When gaseous InBr3(C2H4) (name: tribromo(ethylene)indium) is calculated with ωB97M-V//ωB97X-D3(BJ), the In 5s character of the added electron's orbital in the dissociated anion is 38 %, the Br 4p character of the added electron's orbital in the dissociated anion is 37 %, the In 5p character of the added electron's orbital in the dissociated anion is 19 %, the contribution from outside the free atoms' occupied shells to the added electron's orbital in the fragmented anion is 6 % and the root-mean-square radius of the orbital occupied by the excess electron in the dissociated anion is 2.3 Å.